When TaHfInC (tantalum hafnium indium carbide) in P-3m1 is calculated with r2SCAN meta-GGA, the ρ(300 K) is 39.4 μΩ cm.